Simulation summary

P substituting for Si adjacent to Mg substituting for Si in 4H-SiC in P6₃mc (most stable configuration of each charge state) was studied in HSE06 (remark: not checked against measurements), where its transition level above the valence band top at a hydrostatic volume change of -1.5% (0/-1) equals 0.839 eV, its transition level above the valence band top at a hydrostatic volume change of +1.5% (0/-1) equals 0.834 eV, its transition level above the valence band top at -2% biaxial strain in the (001) plane (0/-1) equals 0.826 eV, its transition level above the valence band top at +2% biaxial strain in the (001) plane (0/-1) equals 0.702 eV, its transition level above the valence band top at -1% strain under uniaxial stress along [100] in the most favourable orientation (0/-1) equals 0.811 eV and its transition level above the valence band top at +1% strain under uniaxial stress along [100] in the most favourable orientation (0/-1) equals 0.820 eV.